{"formula": "K4MgF6", "sg": "R-3c", "xc": "r2SCAN+rVV10", "density [g/cm³]": 2.78, "energy above competing phases [meV/atom]": 28, "cohesive energy [eV/atom]": 4.22}
{"formula": "CsCl-type ScCd", "xc": "r2SCAN", "density [g/cm³]": 5.98, "energy above competing phases [meV/atom]": -66, "states at Fermi level [per eV per atom]": 0.80}
{"formula": "YFe3", "sg": "R-3m", "xc": "r2SCAN", "density [g/cm³]": 6.75, "energy above competing phases [meV/atom]": 29, "cohesive energy [eV/atom]": 4.52, "states at Fermi level [per eV per atom]": 0.59}
{"formula": "Pr2MgGe3", "sg": "Pnma", "xc": "r2SCAN", "density [g/cm³]": 5.95, "energy above competing phases [meV/atom]": 7, "states at Fermi level [per eV per atom]": 0.12}
{"formula": "Y5Re2O12", "sg": "C2/m", "xc": "r2SCAN", "density [g/cm³]": 6.74, "energy above competing phases [meV/atom]": -15, "cohesive energy [eV/atom]": 6.86}
{"formula": "CaIn2P2", "sg": "P63/mmc", "xc": "r2SCAN", "density [g/cm³]": 4.44, "energy above competing phases [meV/atom]": -69, "cohesive energy [eV/atom]": 3.51}
{"formula": "SrBiO2I", "sg": "Cmcm", "xc": "rev-vdW-DF2", "density [g/cm³]": 6.57, "energy above competing phases [meV/atom]": -98}
{"formula": "ZrMo2O8", "sg": "C2/m", "xc": "optB86b-vdW", "density [g/cm³]": 4.19, "energy above competing phases [meV/atom]": 20, "measured": "ZrMo2O8 (monoclinic, C2/c): density = 4.771 g/cm³ (powder, X-ray density, X-ray diffraction)"}
{"formula": "Nb5W3", "sg": "P4/mmm", "xc": "r2SCAN", "density [g/cm³]": 12.33, "energy above competing phases [meV/atom]": 15, "cohesive energy [eV/atom]": 7.04, "states at Fermi level [per eV per atom]": 0.85}
{"formula": "Ca2TiSnO6", "sg": "P21/c", "xc": "r2SCAN", "density [g/cm³]": 4.84, "energy above competing phases [meV/atom]": 9, "cohesive energy [eV/atom]": 5.88}
{"formula": "RbSF5", "sg": "Pnma", "xc": "r2SCAN+rVV10", "density [g/cm³]": 3.23, "energy above competing phases [meV/atom]": -37, "cohesive energy [eV/atom]": 3.37}
{"formula": "Hf4BN3", "sg": "R-3m", "xc": "r2SCAN", "density [g/cm³]": 13.08, "energy above competing phases [meV/atom]": 74, "cohesive energy [eV/atom]": 7.40, "states at Fermi level [per eV per atom]": 0.22}